Relaxed structures from a DFT study of these cases:
- cleavage on the (011) plane of TiSi (Pnma); FeB-type structure, axes b < c < a
- the (011) surface of TiSi (Pnma); FeB-type structure, axes b < c < a, cut between atomic planes 0.62 Å apart, with Si outermost on both sides

They can include metastable forms, forms that only their symmetry keeps from distorting, and reference structures, such as a clean host or a free molecule. Many lattices were held, and may come from another functional. Learned potentials proposed many of the starting structures, and made any amorphous part.

A slab (24 Si and 24 Ti atoms), relaxed in r2SCAN with the first 12 atoms held:
48
Lattice="6.1711 0 0 0 6.5076 0 0 0 29.5" pbc="T T F"
Ti 5.912 1.145 12.925
Ti 2.826 2.109 12.925
Ti 0.722 4.399 13.639
Ti 3.807 5.363 13.639
Si 1.823 0.286 14.441
Si 4.909 2.968 14.441
Si 2.673 3.54 15.059
Si 5.758 6.222 15.059
Ti 3.774 1.145 15.861
Ti 0.688 2.109 15.861
Ti 4.755 4.399 16.575
Ti 1.669 5.363 16.575
Si 3.028 3.45 6.299
Si 6.114 6.311 6.299
Ti 4.06 1.203 7.149
Ti 0.974 2.051 7.149
Ti 4.984 4.416 7.764
Ti 1.898 5.345 7.764
Si 6.09 0.26 8.588
Si 3.005 2.994 8.588
Si 0.76 3.553 9.177
Si 3.845 6.208 9.177
Ti 1.874 1.147 9.975
Ti 4.959 2.107 9.975
Ti 2.849 4.411 10.709
Ti 5.935 5.351 10.709
Si 3.955 0.285 11.5
Si 0.87 2.969 11.5
Si 4.804 3.536 12.126
Si 1.719 6.226 12.126
Si 5.863 0.282 17.374
Si 2.777 2.972 17.374
Si 0.54 3.539 17.999
Si 3.626 6.222 17.999
Ti 1.646 1.157 18.79
Ti 4.732 2.097 18.79
Ti 2.622 4.401 19.525
Ti 5.707 5.361 19.525
Si 3.736 0.299 20.322
Si 0.65 2.954 20.322
Si 4.576 3.514 20.912
Si 1.491 6.247 20.912
Ti 5.683 1.162 21.735
Ti 2.597 2.092 21.735
Ti 0.436 4.457 22.351
Ti 3.521 5.304 22.351
Si 1.467 0.197 23.201
Si 4.553 3.057 23.201

A slab (24 Si and 24 Ti atoms), relaxed in r2SCAN with the first 12 atoms held:
48
Lattice="6.1711 0 0 0 6.5076 0 0 0 29.4" pbc="T T F"
Si 3.961 0.286 12.925
Si 0.875 2.968 12.925
Si 4.811 3.54 13.543
Si 1.725 6.222 13.543
Ti 5.912 1.145 14.345
Ti 2.826 2.109 14.345
Ti 0.722 4.399 15.059
Ti 3.807 5.363 15.059
Si 1.823 0.286 15.861
Si 4.909 2.968 15.861
Si 2.673 3.54 16.48
Si 5.758 6.222 16.48
Ti 0.906 4.446 6.585
Ti 3.992 5.316 6.585
Si 2.058 0.326 6.929
Si 5.144 2.928 6.929
Si 2.906 3.335 7.56
Si 5.992 6.427 7.56
Ti 3.979 1.125 8.51
Ti 0.893 2.129 8.51
Ti 4.979 4.421 9.161
Ti 1.893 5.34 9.161
Si 6.085 0.269 9.977
Si 3 2.985 9.977
Si 0.77 3.553 10.616
Si 3.856 6.208 10.616
Ti 1.874 1.148 11.402
Ti 4.959 2.106 11.402
Ti 2.861 4.396 12.141
Ti 5.946 5.366 12.141
Ti 3.773 1.142 17.263
Ti 0.687 2.112 17.263
Ti 4.76 4.402 18.002
Ti 1.674 5.36 18.002
Si 5.864 0.299 18.789
Si 2.778 2.955 18.789
Si 0.548 3.523 19.427
Si 3.634 6.239 19.427
Ti 1.655 1.167 20.244
Ti 4.74 2.086 20.244
Ti 2.655 4.378 20.894
Ti 5.74 5.383 20.894
Si 3.727 0.081 21.844
Si 0.642 3.173 21.844
Si 4.576 3.58 22.475
Si 1.49 6.181 22.475
Ti 5.728 1.192 22.82
Ti 2.642 2.062 22.82

A slab (24 Si and 24 Ti atoms), relaxed in r2SCAN with the first 12 atoms held:
48
Lattice="6.1711 0 0 0 6.5076 0 0 0 30.7" pbc="T T F"
Ti 5.912 1.145 13.543
Ti 2.826 2.109 13.543
Ti 0.722 4.399 14.257
Ti 3.807 5.363 14.257
Si 1.823 0.286 15.059
Si 4.909 2.968 15.059
Si 2.673 3.54 15.678
Si 5.758 6.222 15.678
Ti 3.774 1.145 16.48
Ti 0.688 2.109 16.48
Ti 4.755 4.399 17.194
Ti 1.669 5.363 17.194
Si 2.081 0.33 6.373
Si 6.063 6.231 6.879
Ti 4.014 1.079 7.748
Ti 0.867 2.068 7.746
Ti 5.027 4.429 8.468
Ti 1.872 5.41 8.475
Si 2.976 3.029 9.006
Si 6.078 0.291 9.231
Si 0.785 3.525 9.812
Si 3.85 6.199 9.828
Ti 1.891 1.183 10.594
Ti 4.911 2.13 10.588
Ti 2.852 4.384 11.316
Ti 5.935 5.352 11.328
Si 3.959 0.293 12.128
Si 0.862 2.966 12.125
Si 4.806 3.535 12.749
Si 1.724 6.222 12.74
Si 5.861 0.281 17.989
Si 2.772 2.969 17.997
Si 0.537 3.546 18.609
Si 3.633 6.22 18.612
Ti 1.644 1.131 19.421
Ti 4.732 2.098 19.409
Ti 2.605 4.436 20.143
Ti 5.756 5.384 20.15
Si 3.71 0.271 20.925
Si 0.646 2.946 20.909
Si 4.589 3.544 21.506
Si 1.52 6.282 21.731
Ti 5.64 1.175 22.269
Ti 2.623 2.156 22.262
Ti 0.481 4.333 22.989
Ti 3.628 5.322 22.991
Si 4.603 2.977 23.858
Si 2.415 3.584 24.364

A slab (24 Si and 24 Ti atoms, net moment 2.9 μB), relaxed in r2SCAN with the first 12 atoms held:
48
Lattice="6.1711 0 0 0 6.5076 0 0 0 29.4" pbc="T T F"
Si 3.961 0.286 12.925
Si 0.875 2.968 12.925
Si 4.811 3.54 13.543
Si 1.725 6.222 13.543
Ti 5.912 1.145 14.345
Ti 2.826 2.109 14.345
Ti 0.722 4.399 15.059
Ti 3.807 5.363 15.059
Si 1.823 0.286 15.861
Si 4.909 2.968 15.861
Si 2.673 3.54 16.48
Si 5.758 6.222 16.48
Ti 0.892 4.442 6.585
Ti 3.978 5.319 6.585
Si 2.042 0.334 6.939
Si 5.127 2.92 6.939
Si 2.898 3.33 7.561
Si 5.983 6.432 7.561
Ti 3.974 1.126 8.517
Ti 0.888 2.128 8.517
Ti 4.979 4.423 9.156
Ti 1.894 5.339 9.156
Si 6.081 0.267 9.978
Si 2.996 2.987 9.978
Si 0.768 3.553 10.617
Si 3.853 6.209 10.617
Ti 1.873 1.147 11.401
Ti 4.959 2.107 11.401
Ti 2.861 4.396 12.14
Ti 5.946 5.366 12.14
Ti 3.773 1.142 17.264
Ti 0.687 2.112 17.264
Ti 4.761 4.401 18.003
Ti 1.675 5.36 18.003
Si 5.866 0.299 18.787
Si 2.78 2.955 18.787
Si 0.552 3.521 19.426
Si 3.638 6.241 19.426
Ti 1.654 1.169 20.248
Ti 4.74 2.085 20.248
Ti 2.66 4.38 20.888
Ti 5.745 5.381 20.888
Si 3.736 0.076 21.843
Si 0.651 3.178 21.843
Si 4.592 3.588 22.465
Si 1.507 6.173 22.465
Ti 5.741 1.189 22.819
Ti 2.656 2.065 22.819

A slab (24 Si and 24 Ti atoms, net moment 3.4 μB), relaxed in r2SCAN with the first 12 atoms held:
48
Lattice="6.1711 0 0 0 6.5076 0 0 0 29.5" pbc="T T F"
Ti 5.912 1.145 12.925
Ti 2.827 2.109 12.925
Ti 0.722 4.399 13.639
Ti 3.807 5.363 13.639
Si 1.823 0.286 14.441
Si 4.909 2.968 14.441
Si 2.673 3.54 15.059
Si 5.758 6.222 15.059
Ti 3.774 1.145 15.861
Ti 0.689 2.109 15.861
Ti 4.755 4.399 16.575
Ti 1.67 5.363 16.575
Si 3.03 3.435 6.287
Si 6.115 6.326 6.287
Ti 4.047 1.18 7.141
Ti 0.961 2.074 7.141
Ti 4.996 4.41 7.743
Ti 1.911 5.351 7.743
Si 6.1 0.258 8.582
Si 3.014 2.996 8.582
Si 0.769 3.562 9.183
Si 3.855 6.199 9.183
Ti 1.882 1.149 9.971
Ti 4.968 2.105 9.971
Ti 2.853 4.404 10.71
Ti 5.939 5.358 10.71
Si 3.958 0.287 11.503
Si 0.872 2.967 11.503
Si 4.807 3.534 12.123
Si 1.721 6.227 12.123
Si 5.86 0.28 17.377
Si 2.775 2.973 17.377
Si 0.538 3.54 17.997
Si 3.624 6.221 17.997
Ti 1.643 1.15 18.79
Ti 4.729 2.104 18.79
Ti 2.614 4.403 19.529
Ti 5.699 5.359 19.529
Si 3.727 0.309 20.317
Si 0.642 2.945 20.317
Si 4.568 3.512 20.918
Si 1.482 6.249 20.918
Ti 5.671 1.156 21.757
Ti 2.585 2.098 21.757
Ti 0.449 4.434 22.359
Ti 3.535 5.328 22.359
Si 1.466 0.182 23.213
Si 4.552 3.072 23.213
